| compound | system | method | remark | D(0 K) [eV] |
|---|---|---|---|---|
| Cl loss from TaCl2(OH)⁺ to give TaCl(OH)⁺ in the gas phase | - | ωB97M-V//ωB97X-D3(BJ) | not checked against measurements | 5.00 |
| the gas-phase dissociation IrBr(CO)3⁺ → IrBr(CO)2⁺ + CO | - | ωB97M-V//ωB97X-D3(BJ) | not checked against measurements | 1.84 |
| F loss from AlHF⁺ to give AlH⁺ in the gas phase | - | ωB97M-V//ωB97X-D3(BJ) | not checked against measurements | 5.69 |
| the gas-phase dissociation Si(NH2)(OMe)⁺ → Si(NH2)⁺ + OCH3 | - | ωB97M-V//ωB97X-D3(BJ) | not checked against measurements | 2.86 |
| the gas-phase dissociation HfCp2Br2⁻ → HfCpBr2 + Cp⁻ | - | ωB97M-V//ωB97X-D3(BJ) | not checked against measurements | 3.07 |
| removal of one neutral fluorine atom from gaseous TiFCl⁻ to leave TiCl⁻ | - | ωB97M-V//ωB97X-D3(BJ) | not checked against measurements; a ground state's spin is unsure | 6.44 |
| gas-phase dissociation SiF4(py)⁺ (in loosely held pieces) → SiF4⁺ + pyridine | py: pyridine | ωB97M-V//ωB97X-D3(BJ) | not checked against measurements | 6.12 |
| unimolecular decomposition GeF3(NH2)⁻ → F⁻ + GeF2(NH2) in vacuum | - | ωB97M-V//ωB97X-D3(BJ) | not checked against measurements | 2.76 |
| gas-phase dissociation GeH2Et⁻ → GeH2 + C2H5⁻ | - | ωB97M-V//ωB97X-D3(BJ) | not checked against measurements | 3.65 |
| gas-phase dissociation Ru(allyl)Cl(CO)2⁺ → Ru(allyl)Cl(CO)⁺ + CO | - | ωB97M-V//ωB97X-D3(BJ) | not checked against measurements | 1.11 |
| the gas-phase dissociation MoF6⁺ → MoF5 + F⁺ | - | ωB97M-V//ωB97X-D3(BJ) | not checked against measurements | 7.45 |
| the gas-phase dissociation In(EtCp)Me2⁺ (rearranged) → InMe2⁺ + EtCp | - | ωB97M-V//ωB97X-D3(BJ) | not checked against measurements | 1.24 |